DFT results

* amorphous In2O3, In atom (bonded to 6 O; to 5 O without the defect; 3.65 Å from the defect) at an O vacancy with one H 3.8 Å away (charge -1; as H on metal; the missing O was bonded to 3 In; the metals nearest to the vacant site are In at 1.8 Å, In at 1.9 Å, In at 2.2 Å, In at 3.5 Å and In at 3.5 Å): r2SCAN (remark: such values missed their lab check, which had only other elements; a learned potential made the glass; it may ionize in a larger cell; metals trap two of the electrons, and in HSE06 such forms are almost never as stable as charge +1) quadrupole coupling C_Q of ¹¹⁵In -158 MHz, field-gradient asymmetry η 0.70
* alpha-quartz silica, Ir interstitial (Irᵢ), charge +2, spin 1/2, about C1 symmetry, nucleus: O with 2 Si at 1.62 to 1.64 Å, 2.78 Å from the atom with the most spin: HSE06 isotropic ¹⁷O hyperfine coupling a -12.9 MHz, axial ¹⁷O hyperfine coupling b (A∥ = a + 2b) -4.48 MHz, quadrupole coupling eQVzz/h of ¹⁷O -5.34 MHz, field-gradient asymmetry η 0.18, net spin on the atom (in its Voronoi cell) 0.031 electrons, net s spin on the atom (in its PAW sphere) 0.002 electrons